Simulation summary

Ge3Si2C (Cm), -2% biaxial strain in the (001) plane; PET-OMat-S (machine-learned potential); elastic strain energy: 8.845 meV/atom; average in-plane stress (tensile positive): -3.918 GPa
AgNiS2 (P63/mmc), +2.25% biaxial strain in the (0001) plane; PET-OMat-S (machine-learned potential); elastic strain energy: 6.032 meV/atom; average in-plane stress (tensile positive): 2.313 GPa
wurtzite CdSe (P63mc), +2.4% uniaxial strain along [1-100], other dimensions held; Stillinger-Weber (force field); elastic strain energy: 4.693 meV/atom; tension-positive uniaxial stress: 2.233 GPa
Sr4Zr3O10 (I4/mmm), +2% uniaxial strain along [110]; rigid-ion Morse (force field); elastic strain energy: 3.448 meV/atom; tension-positive uniaxial stress: 3.697 GPa
Y2Pt2In (P4/mbm), +3% biaxial strain in the (001) plane, other dimensions held; r²SCAN; elastic strain energy: 27.52 meV/atom; average in-plane stress (tensile positive): 6.258 GPa
Hf2PtSe3Te3 (Cm), +1.6% uniaxial strain along [100], other dimensions held; rev-vdW-DF2; elastic strain energy: 0.661 meV/atom; tension-positive uniaxial stress: 0.537 GPa
rock-salt SnSe (Fm-3m), +2.25% biaxial strain in the (111) plane, other dimensions held; WC; elastic strain energy: 9.260 meV/atom; average in-plane stress (tensile positive): 2.597 GPa
Mg6SnAl (P4/mmm), +1.5% biaxial strain in the (100) plane, other dimensions held; SevenNet-0 (machine-learned potential); elastic strain energy: 2.684 meV/atom; average in-plane stress (tensile positive): 1.258 GPa
B2 TiRu (Pm-3m), -0.5% uniaxial strain along [111]; SevenNet-l3i5 (machine-learned potential); elastic strain energy: 0.186 meV/atom; tension-positive uniaxial stress: -0.811 GPa
Hf2Zr3N4 (P-3m1), +3% biaxial strain in the (0001) plane; r2SCAN-L; elastic strain energy: 29.10 meV/atom; average in-plane stress (tensile positive): 11.47 GPa
In6P3AsSb2 (P3m1), +2% uniaxial strain along [0001], other dimensions held; PET-OMat-S (machine-learned potential); elastic strain energy: 3.145 meV/atom; tension-positive uniaxial stress: 1.690 GPa
wurtzite CuH, +2.4% biaxial strain in the (0001) plane; SevenNet-l3i5+D3(BJ) (machine-learned potential); elastic strain energy: 3.757 meV/atom; average in-plane stress (tensile positive): 3.318 GPa
ordered Mg0.2Hg0.8S (P3m1), -3% uniaxial strain along [1-100], other dimensions held; r²SCAN; elastic strain energy: 5.948 meV/atom; tension-positive uniaxial stress: -2.455 GPa
Sc5CoGa4 (P4/mmm), -2% biaxial strain in the (001) plane; SevenNet-0 (machine-learned potential); elastic strain energy: 1.263 meV/atom; average in-plane stress (tensile positive): -0.310 GPa
MgMoF6 (P-31c), +0.8% biaxial strain in the (0001) plane; CHGNet 0.3.0 (machine-learned potential); elastic strain energy: 0.253 meV/atom; average in-plane stress (tensile positive): 0.373 GPa
zircon-type BiVO4, +2.25% uniaxial strain along [001]; PET-OMAD-S+D3(BJ) (machine-learned potential); elastic strain energy: 4.586 meV/atom; tension-positive uniaxial stress: 4.532 GPa
Pb2Ti4O9F2 (C2/m), +2% biaxial strain in the (010) plane; r²SCAN; elastic strain energy: 5.154 meV/atom; average in-plane stress (tensile positive): 3.556 GPa
Sc4As2SbSe (P2/m), +3.6% biaxial strain in the (001) plane, other dimensions held; PET-OMat-S (machine-learned potential); elastic strain energy: 28.91 meV/atom; average in-plane stress (tensile positive): 5.519 GPa
AgCu (R-3m), -0.75% uniaxial strain along [0001]; MACE-MPA-0 (machine-learned potential); elastic strain energy: 0.351 meV/atom; tension-positive uniaxial stress: -0.978 GPa
Sn2PtS3Se3 (P3m1), +1.6% biaxial strain in the (0001) plane; r2SCAN+D3(BJ); elastic strain energy: 5.693 meV/atom; average in-plane stress (tensile positive): 2.461 GPa
Sn3SeTe2 (C2/c), -2.4% biaxial strain in the (001) plane, other dimensions held; PBEsol; elastic strain energy: 12.20 meV/atom; average in-plane stress (tensile positive): -2.880 GPa
SnGe5SeTe5 (Cm), +1.5% uniaxial strain along [001]; PET-OMat-S (machine-learned potential); elastic strain energy: 0.829 meV/atom; tension-positive uniaxial stress: 0.653 GPa
Mg2GeSiO6 (Cc), +2.4% uniaxial strain along [001], other dimensions held; MACE-MPA-0 (machine-learned potential); elastic strain energy: 4.198 meV/atom; tension-positive uniaxial stress: 4.982 GPa
La2Zr2O7 pyrochlore, +2.4% biaxial strain in the (111) plane; r2SCAN+SOC; elastic strain energy: 15.63 meV/atom; average in-plane stress (tensile positive): 6.980 GPa